Q: What does HSE06 + Boltzmann transport with a constant relaxation time give for YZn3 (space group Pnma) (r2SCAN structure, axes b < a < c) (remark: the same calculation in r2SCAN missed its lab check on Hall coefficients for a constant mean free path)?
A: The ordinary low-field Hall coefficient R_H for B ∥ a at 295 K (negative for electrons) is 5.75 ×10⁻¹⁰ m³/C, the ordinary Hall coefficient for B ∥ b and ω_cτ ≪ 1 at 295 K (R_H < 0 for electrons) is 0.422 ×10⁻¹⁰ m³/C, the R_H (ordinary, B → 0, B ∥ c, T = 295 K, negative if electron-like) is 4.79 ×10⁻¹⁰ m³/C and the orientationally averaged weak-field ordinary Hall coefficient at 295 K is 3.66 ×10⁻¹⁰ m³/C.

Q: What does r2SCAN+rVV10 give for C2H2 on Si(100)-(2×1) bearing an OH–H pair on every dimer in the same-side (non-alternating) arrangement along the row (non-dissociative adsorption, θ = 0.85 nm⁻²) (remark: at best metastable, as a reacted form is lower in r2SCAN+rVV10)?
A: The shift in the local vacuum level above the surface upon adsorption is -0.05 eV.

Task: estimate the PBE0-D3(BJ)/SMD//B3LYP-D4 result for aqueous Si–Si hydrolysis of the silicon model cluster Si(SiH3)3–SiH3 (direct reaction in pure water with 3 more waters included explicitly, no intermediate adduct) (remark: this method missed its lab check; in ωB97M-V/SMD it lies below a neighboring minimum, so is no barrier from that side).
Answer: ΔG‡ of TS2 (2 H transfers) measured from the separated reactants at 25 °C 132.0 kJ mol⁻¹

Q: What does DD-r2SCAN give for a vacancy on the O sublattice (V(O)) in hexagonal La2O3 (space group P-3m1, #164) (oxygen site having 6 lanthanum neighbours, mean distance 2.73 Å, excess of spin-up over spin-down worth 0 μB at charge 0 and 1 μB at charge -1) (remark: one charge is never the lowest (negative U); the host also self-traps holes; such values missed their lab check)?
A: The PL FWHM (0 K, hole capture, initial charge -1) is 0.48 eV.

Task: estimate the r2SCAN+rVV10//rev-vdW-DF2 result for Al(N(CH3)2)F* → AlF* + N(CH3)2* on the Al-terminated Al3Ti(110) surface (remark: this method puts whole depositions too far uphill).
Answer: energy of reaction with all species adsorbed separately 0.46 eV

Q: What does r2SCAN+rVV10 give for Mo(CO)6 adsorbed on a full inhibitor layer of 1,3-dimethylimidazol-2-ylidene (bound by IMe → C5H7N2* + ½ H2; 2.6 per nm²), less one molecule per cell, on pristine Mo(110) (slab cell with a surface area of 1.54 nm²)?
A: The shortest adsorbate–surface O–Mo distance (O of the adsorbate, Mo of the surface) is 2.24 Å, the precursor Mo height above the top non-hydrogen atom of the undisturbed layer is 1.9 Å and the net Bader charge of the adsorbed molecule is -0.33 e.

Task: estimate the ωB97X-D3(BJ) result for gaseous InMe2(dmp) (name: (3-dimethylaminopropyl)dimethylindium (DADI)).
Answer: Hirshfeld charge of the indium atom 0.47 e, net charge on each methyl ligand from Hirshfeld population analysis -0.23 e and Hirshfeld charge on the 3-dimethylaminopropyl ligand 0.00 e

Q: What does r2SCAN give for an In atom (neighbours O at 2.08, 2.12, 2.12, 2.16 and 2.39 Å; nearest metal Zn at 3.25 Å; 2.48 Å from the defect) at an O vacancy (charge +1; the missing O was bonded to 1 In, 1 Ga and 1 Zn; nearest metals Ga at 1.9 Å, Zn at 2.3 Å, In at 2.5 Å, Zn at 3.2 Å and In at 3.4 Å) in InGaZnO4 in the amorphous state (remark: not checked against measurements; a learned potential made the glass; it may ionize in a larger cell; this method's Ga and In couplings were 30 to 70% too small in two measured radicals; the isotropic part lacks core polarization; this form is never the stable one in HSE06)?
A: The isotropic hyperfine constant A_iso of ¹¹⁵In is 259 MHz, the A_min(¹¹⁵In) (hyperfine principal value of smallest magnitude) is 254 MHz, the middle eigenvalue of the In-115 hyperfine matrix (ordered by magnitude) is 254 MHz and the ¹¹⁵In hyperfine coupling tensor principal component (largest in magnitude) is 269 MHz.

Task: estimate the r2SCAN+rVV10//rev-vdW-DF2 result for the (211) surface of tetragonal CuAl2 (space group I4/mcm, #140) (outer planes as cut: Al/Al/Al/Al at depths of 0.0/0.3/0.4/0.7 Å, axes: 6.0 × 6.0 × 4.9 Å) (remark: not checked against measurements).
Answer: work function Φ 4.27 eV

Task: estimate the PBE0-D3(BJ)/SMD//B3LYP-D4 with 12 explicit outer waters result for the dissociation of aqueous [Ru(NH3)(H2O)5]²⁺ into [Ru(NH3)(OH)(H2O)4]⁺ and H⁺ (remark: the same calculation in ωB97M-V/SMD missed its lab check; the method's mean absolute error on like measurements is 2.2 log units).
Answer: ionisation constant pKa at 25 °C 7.3

Q: What does RPBE//rev-vdW-DF2 give for splitting of chemisorbed CH3NH2 into adsorbed CH3NH and a hydrogen adatom on Si-terminated MoSi2(112) with the tetragonal structure (remark: not checked against measurements)?
A: The energy of reaction with all species adsorbed separately is -0.50 eV.

Q: What does PBEsol on r2SCAN+rVV10 geometries give for a free-standing (-101) film of 8 cation layers cut from monoclinic (P21/c) ZrO2 (with 3 HF taken up on each face per 35 Å² cell) (remark: not checked against measurements)?
A: The surface energy σ (mean of both faces, relative to the crystal and free HF at 0 K) is -0.98 J m⁻², the energy measured from the monoclinic (P21/c) bulk and a reservoir of free HF at 0 K is -269.9 meV per cation and the integral adsorption energy per HF, starting from the uncovered film (negative for exothermic uptake) is -1.707 eV.

Q: What does r2SCAN + transition-state theory give for interstitial H in amorphous In-Ga-Zn oxide (In:Ga:Zn = 4:2:3) (168-atom sample no. 4) (remark: a learned potential made the glass; the activation energy is too high, to judge by measurements)?
A: The effective activation energy of defect diffusion, charge state +1, 100 to 400 °C is 1.55 eV and the log10 of the diffusion pre-exponential factor D_0 in cm²/s, charge state +1, 100 to 400 °C is -0.5.

Q: What does ωB97X-D3(BJ) give for gaseous ZrI4 (name: zirconium tetraiodide)?
A: The Hirshfeld charge of the zirconium atom is 0.34 e and the partial charge per I atom (Hirshfeld) is -0.09 e.

Task: estimate the LDA result for wurtzite AlN alloyed with Zn and Zr at 8.33% and 8.33% of the cation sites, respectively ((0001) epitaxial film, +1% biaxial strain, alloy modeled by one Al40Zn4Zr4N48 SQS) (remark: not checked against measurements).
Answer: static dielectric constant in the c-plane, strain-clamped 9.33 and clamped static relative permittivity along the c axis 12.60

Task: estimate the r2SCAN ΔSCF result for S on Ge's site next to a vacancy of Ge in diamond-cubic Ge (space group Fd-3m) (at the measured lattice, charge -2, atom: Ge with 4 Ge at 2.50 to 3.11 Å, 2.0 Å from the defect) (remark: such values missed their lab check; one k-point can split like atoms by about 0.3 eV).
Answer: Ge 2p core-electron binding energy shift (ΔCEBE) relative to the pristine lattice -1.09 eV, initial-state component of the germanium 2p XPS chemical shift, referenced to the defect-free host -1.09 eV and final-state term of the Ge 2p CLS (referenced to the defect-free bulk) 0.00 eV

Q: What does PBEsol give for the band of the twist of NH2 bonded to Hf and Si (mixed with the wag of NH2 bonded to Hf and Si; 2 modes per cell) at the reacting site before the step N-HfCl3* + NH3 → N-HfCl2(NH2)* + HCl (earlier: HfCl4 binds at N-H and loses Cl as HCl) on β-Si3N4(0001) (NH2: 6.0 nm⁻², NH: 6.0 nm⁻²) (A_cell = 1.5 nm²) (remark: not checked against measurements)?
A: The IR intensity per cell from the dynamic dipole normal to the surface is 32 km/mol.

Task: estimate the r2SCAN result for wurtzite AlN alloyed with B and Gd at 16.7% and 16.7% of the cation sites, respectively (fully relaxed Al32B8Gd8N48 supercell, one special quasi-random structure).
Answer: piezoelectrically stiffened longitudinal sound velocity along the c axis 8.08 km/s

Q: What does ωB97M-V//ωB97X-D3(BJ) give for the gas-phase dissociation RuI(CO)3⁻ → Ru(CO)3⁻ + I (remark: not checked against measurements; unsure, as CCSD(T) disagrees)?
A: The ΔE of dissociation at 0 K is 3.64 eV.

Task: estimate the r2SCAN+rVV10 result for interstitial Ta (Ta(i)) in monoclinic As2Se3 (space group C2/m, #12) (remark: the guest may have taken a host atom's site).
Answer: nearest-neighbor Ta-Se distance (charge state +3) 2.52 Å

Task: estimate the LAK on r2SCAN geometries result for a Ga atom (bonded to 4 O; 3.90 Å from the defect) at interstitial H (charge -1; as H on metal; nearest metals Zn at 1.7 Å, In at 1.8 Å, In at 2.7 Å, Zn at 3.3 Å and In at 3.4 Å) in amorphous In-Ga-Zn oxide (In:Ga:Zn = 1:3:6) (remark: such values missed their lab check; a learned potential made the glass; usually not the lowest form at this charge; the sign means little, as η is near 1).
Answer: gallium-71 quadrupolar coupling C_Q -24.3 MHz

Task: estimate the r2SCAN+rVV10//rev-vdW-DF2 result for NH2NH on F/Ru(0001) at an F precoverage of 9.8 atoms/nm² (lateral cell area: 1.02 nm²) (remark: the same calculation in rev-vdW-DF2 missed its lab check on clean surfaces).
Answer: E_f (vs. NH3(g), H2(g)) -0.54 eV and weakening of adsorption relative to the clean surface (positive if weaker) -0.60 eV

Task: estimate the LDA result for a periodic (111) heterostructure of alternating SrTiO3 and BaTiO3 perovskite layers (period of 1 + 3 cation planes, relaxed to zero stress, R3m, pseudocubic frame with a ≤ b ≤ c) (remark: not checked against measurements).
Answer: lattice constant a 3.924 Å, b-axis length 3.925 Å, lattice constant c 3.925 Å, cell volume per formula unit 60.44 Å3 and average cation–anion–cation bond angle between linked octahedra 175.1 degrees

Q: What does r2SCAN+rVV10 give for an inhibitor layer of aniline (bound by aniline + NH2* → C6H6N* + NH3) on aminated m-HfO2(001) slab carrying bridge-bonded NH2 (3.8 nm⁻²) and bridge-bonded OH (3.8 nm⁻²) (1.06 nm² slab cell, inhibitor loading 0.9 molecules/nm²) (remark: the slab has a lower form)?
A: The fractional surface coverage by the molecules' van der Waals spheres is 0.21, the largest gap diameter is 8.0 Å and the average height of each molecule's highest atom above the surface is 5.2 Å.

Task: estimate the RPBE on r2SCAN+rVV10 geometries result for a shorted metal-ferroelectric-metal structure of Pca2_1 Hf0.5Zr0.5O2(001) with W(110) as top and bottom electrodes (8 cation layers, chemically ordered alloy, body-centered cubic W strained into lattice match with the film, sharp-interface monodomain model, P relative to Fm-3m fluorite, top-interface O excess of 1/6 per terminating cation, polarized from top to bottom) (remark: not checked against measurements; includes any change in the interface's reconstruction).
Answer: excess-oxygen formation energy at the initially stoichiometric interface (uncorrected, chemical potential set by O2 at 0 K) -3.48 eV per O added

Task: estimate the r2SCAN + transition-state theory with a kT/h prefactor result for a Ga dangling bond (backed by two As and one O) near the interface of Al2O3 on cation-terminated In0.5Ga0.5As(001) (0.5 Å into the In0.5Ga0.5As from interface 2, the lower cation-terminated (001) face of In0.5Ga0.5As against Al2O3, total charge 0, reaction: Ga-H + H2O → Ga-OH + H2) (remark: one path at one site in one model; an end point may not be fully relaxed; more than one step, with one saddle converged; the path dips below its end; the products have a lower arrangement; not checked against measurements).
Answer: log10 of the reverse-reaction rate per second with zero-point vibrational energy correction, 125 °C 6.3 and log10 of the reverse-reaction rate per second with zero-point vibrational energy correction, 400 °C 9.2

Task: estimate the PBE0-D3(BJ) result for the gas-phase reaction Rh(allyl)(CO)2 → Rh(CO)2 + allyl.
Answer: closest Rh···C distance to the leaving ligand in the undissociated reactant 2.173 Å, longest Rh-C contact to the leaving ligand before dissociation, in the reactant 2.178 Å, total Wiberg-Mayer bond order to the leaving ligand 1.00, Bader charge of the leaving ligand in the reactant -0.15 e and D_e to unrelaxed fragments 370 kJ mol⁻¹

Q: What does r2SCAN+rVV10 give for the SnS-type SnTe monolayer (armchair strain: -2%, zigzag axis: fixed, ions relaxed, initial structure: polar) (remark: not checked against measurements)?
A: The σ_2D along the armchair direction (tensile > 0) is -0.53 N/m and the 2D stress in the zigzag direction (tensile positive) is -0.40 N/m.

Task: estimate the rev-vdW-DF2 result for atomic oxygen occupying a subsurface interstice of aluminum/rhodium-terminated RhAl(110) (least tightly bound of 4 adsorbed O per cell (5.3 per nm²), incorporated at its most favorable site 2.15 to 4.3 Å into the slab, with the others kept on the surface).
Answer: O z-coordinate relative to the top atoms of the clean slab (positive towards vacuum) -3.13 Å, minimum O–Al interatomic distance 1.81 Å, minimum O–Rh interatomic distance 2.05 Å, minimum separation between this O and the remaining O adatoms 4.81 Å and O Bader charge -1.45 e

Task: estimate the r2SCAN with half a core hole result for an O atom (neighbours Zn at 1.98 Å (which has 4 O), In at 2.14 Å (6 O), In at 2.23 Å (6 O), In at 2.24 Å (6 O)) in a-In–Ga–Zn–O with cation ratio In:Ga:Zn = 3:1:2 (quenched structure 2, no defects, broadening of 1 eV, energy axis shifted so the ZnO peak matches experiment) (remark: such values missed their lab check; a learned potential made the glass).
Answer: O K-edge XAS peak position (5th of 6 peaks) 540.5 eV and O K-edge XAS peak position (6th of 6 peaks) 545.8 eV

Q: What does CCSD(T)//ωB97X-D3(BJ) give for the gas-phase dissociative electron attachment e⁻ + SnF2(NH2)2 → SnF(NH2)2 + F⁻ (remark: not checked against measurements)?
A: The 0 K thermochemical limit for the reaction is 1.64 eV.

Q: What does ωB97M(2)//PBE0-D3(BJ) give for gaseous RuF5 (10 Pa in 100 Pa of N2) (remark: not checked against measurements; a ground state's spin is unsure)?
A: The log10 of the monomeric fraction of all formula units in equilibrium at 100 °C is -6.7, the log10 of the monomeric fraction of all formula units in equilibrium at 200 °C is -3.6, the log10 of the monomeric fraction of all formula units in equilibrium at 300 °C is -1.7 and the log10 of the monomeric fraction of all formula units in equilibrium at 400 °C is -0.3.